DFT results

Within DFT (r2SCAN), CdHgBr4 (P-4m2) (+1% biaxial strain in the (001) plane) is found to have a calculated E_gap of 2.1 eV.
Within PET-OMat-S (machine-learned potential), Mn2NiS2Se (P3m1) is found to have an enthalpy of formation of -0.4 eV/atom.